Formula; Case; Method; Remark; Result
Ru(cyclo[CCHCHCHCH])(C2H5)(CO)2 adsorbed on Ru(10-11); -; rev-vdW-DF2; "a ligand is bound by another atom than usual; a pose with a barely broken bond is lower; some starts fell apart, so it may be short-lived"; longest C-O bond length within the adsorbate 1.25 Å
Al(acac)Cl2 adsorbed on Al/Rh-terminated RhAl(110); acac: acetylacetonate; rev-vdW-DF2; -; "longest C-O bond length within the adsorbate 1.48 Å; longest Al-Cl bond length within the adsorbate 2.15 Å"
Ru(CH3C(O)CC(CH3)O)(acac) adsorbed on Ru/Si-terminated CsCl-type RuSi(110); acac: acetylacetonate; rev-vdW-DF2; -; "longest C-O bond length within the adsorbate 1.51 Å; Ru-C bond length within the adsorbate 2.04 Å"
Ni(CH3C(O)CC(CH3)O)(acac) adsorbed on Al/Ni-terminated NiAl(110); acac: acetylacetonate; rev-vdW-DF2; -; "longest C-O bond length within the adsorbate 1.32 Å; Ni-C bond length within the adsorbate 2.05 Å"
Ti(CH3CH(CH3)O)4(NH) adsorbed on N/Ti-terminated TiN(100); -; rev-vdW-DF2; -; "longest C-O bond length within the adsorbate 1.43 Å; Ti-N bond length within the adsorbate 1.91 Å"
Ti(CH3CH(CH3)O)3(CH3C(CH3)O) adsorbed on Si/Ti-terminated C54-TiSi2(131) (axes a < b < c); -; rev-vdW-DF2; -; longest C-O bond length within the adsorbate 1.48 Å
Co(CO)4* on Si-terminated CoSi2(111); -; rev-vdW-DF2; -; longest C-O bond length within the adsorbate 1.28 Å
AlH(acac) adsorbed on Al-terminated RuAl(100); acac: acetylacetonate; rev-vdW-DF2; -; "longest C-O bond length within the adsorbate 1.49 Å; Al-H bond length within the adsorbate 1.60 Å"
adsorbed Rh(C2H4)(acac) on the rhodium (211) surface; acac: acetylacetonate; rev-vdW-DF2; -; longest C-O bond length within the adsorbate 1.35 Å
SiHOC(CH3)(CHC(CH3)(O)) adsorbed on Sc/Si-terminated ScSi(010) (axes c < a < b); -; rev-vdW-DF2; the program warned about an electronic state; "longest C-O bond length within the adsorbate 1.44 Å; O-Si bond length within the adsorbate 1.79 Å; Si-H bond length within the adsorbate 1.58 Å"
Al(acac)Cl2 adsorbed on Al-terminated θ-CuAl2(001); acac: acetylacetonate; rev-vdW-DF2; an adsorbate has partly split; "longest C-O bond length within the adsorbate 1.50 Å; longest Al-Cl bond length within the adsorbate 2.84 Å"
Co(acac)2 adsorbed on Al/Co-terminated CoAl(110); acac: acetylacetonate; rev-vdW-DF2; -; longest C-O bond length within the adsorbate 1.41 Å